Simulation summary

According to rev-vdW-DF2, the reaction SiCl3CH2CHCH2* → SiCl2CH2CHCH2* + Cl* on Si-terminated IrSi(011) (axes b < a < c) has a d(Si–Cl) at the transition state for the bond being cleaved of 2.21 angstrom, a TS imaginary mode frequency with a frozen slab (absolute value) of 85 cm-1, a net Bader charge of the adsorbate at the transition state of -0.93 e and a ZPE correction to E$_{a}$,fwd of -0.02 eV. According to rev-vdW-DF2, the surface reaction SiCl$_{3}$F(a) → SiCl$_{2}$F(a) + Cl(a) on the Si termination of hexagonal MoSi$_{2}$(10$\bar{1}$1) has a d(Si–Cl) at the transition state for the bond being cleaved of 2.25 angstrom, a TS imaginary mode frequency with a frozen slab (absolute value) of 72 cm-1, a net Bader charge of the adsorbate at the transition state of -0.32 e and a ZPE correction to E$_{a}$,fwd of -0.03 eV. At the rev-vdW-DF2 level, SiCl$_{3}$CH$_{3}$* decomposition to SiCl$_{2}$CH$_{3}$* + Cl* on the Si termination of C49-TiSi$_{2}$(021) in the a < c < b cell setting shows a d(Si–Cl) at the transition state for the bond being cleaved of 2.33 angstrom, a TS imaginary mode frequency with a frozen slab (absolute value) of 73 cm-1, a net Bader charge of the adsorbate at the transition state of -0.34 e and a ZPE correction to E$_{a}$,fwd of -0.02 eV. At the rev-vdW-DF2 level, Cl loss from cyclic CH(SiCl$_{2}$)CHCHCHCH* to cyclic CH(SiCl)CHCHCHCH* and adsorbed Cl on Si-terminated NiSi$_{2}$(111) shows a d(Si–Cl) at the transition state for the bond being cleaved of 2.57 angstrom, a TS imaginary mode frequency with a frozen slab (absolute value) of 94 cm-1, a net Bader charge of the adsorbate at the transition state of -1.40 e and a ZPE correction to E$_{a}$,fwd of -0.03 eV. At the rev-vdW-DF2 level, the surface step SiH$_{2}$Cl(ads) → SiH$_{2}$(ads) + Cl(ads) on CsCl-structured RuSi(110) with mixed Ru/Si termination shows a d(Si–Cl) at the transition state for the bond being cleaved of 3.56 angstrom, a TS imaginary mode frequency with a frozen slab (absolute value) of 52 cm-1, a net Bader charge of the adsorbate at the transition state of -0.11 e and a ZPE correction to E$_{a}$,fwd of -0.05 eV. At the rev-vdW-DF2 level, dissociation of adsorbed SiCl$_{3}$OH into SiCl$_{2}$OH* and Cl* on Si-terminated t-WSi$_{2}$(112) (tetragonal) shows a d(Si–Cl) at the transition state for the bond being cleaved of 2.24 angstrom, a TS imaginary mode frequency with a frozen slab (absolute value) of 24 cm-1, a net Bader charge of the adsorbate at the transition state of -0.44 e and a ZPE correction to E$_{a}$,fwd of -0.01 eV. According to rev-vdW-DF2, the reaction SiCl2N(C(CH3)(NCH(CH3)2))(CH(CH3)2)* → SiClN(C(CH3)(NCH(CH3)2))(CH(CH3)2)* + Cl* on Co/Si-terminated CoSi(100) has a d(Si–Cl) at the transition state for the bond being cleaved of 3.53 angstrom, a TS imaginary mode frequency with a frozen slab (absolute value) of 41 cm-1, a net Bader charge of the adsorbate at the transition state of -0.48 e and a ZPE correction to E$_{a}$,fwd of -0.02 eV. At the rev-vdW-DF2 level, Cl atom transfer from adsorbed SiCl$_{3}$F to the Si-terminated CoSi$_{2}$(111) surface, leaving SiCl$_{2}$F* shows a d(Si–Cl) at the transition state for the bond being cleaved of 2.23 angstrom, a TS imaginary mode frequency with a frozen slab (absolute value) of 115 cm-1, a net Bader charge of the adsorbate at the transition state of -0.22 e and a ZPE correction to E$_{a}$,fwd of -0.03 eV. According to rev-vdW-DF2, the reaction SiHCl3* → SiHCl2* + Cl* on Ni-terminated δ-Ni2Si(100) (axes b < a < c) (remark: it probably has a faster way to split) has a d(Si–Cl) at the transition state for the bond being cleaved of 2.37 angstrom, a TS imaginary mode frequency with a frozen slab (absolute value) of 15 cm-1, a net Bader charge of the adsorbate at the transition state of -0.27 e and a ZPE correction to E$_{a}$,fwd of 0.00 eV. According to rev-vdW-DF2, SiHCl* → SiH* + Cl* on Mo(321) has a d(Si–Cl) at the transition state for the bond being cleaved of 2.34 angstrom, a TS imaginary mode frequency with a frozen slab (absolute value) of 61 cm-1, a net Bader charge of the adsorbate at the transition state of -0.70 e and a ZPE correction to E$_{a}$,fwd of -0.02 eV. At the rev-vdW-DF2 level, the reaction SiClF2* → SiF2* + Cl* on Si-terminated PtSi(011) (axes b < a < c) shows a d(Si–Cl) at the transition state for the bond being cleaved of 2.73 angstrom, a TS imaginary mode frequency with a frozen slab (absolute value) of 121 cm-1, a net Bader charge of the adsorbate at the transition state of -0.25 e and a ZPE correction to E$_{a}$,fwd of -0.03 eV.